First-principles data

When C12H36Br2P4Tc (I-42m) (at 2 GPa) is calculated with PBEsol, the calculated energy gap is 0.00 eV.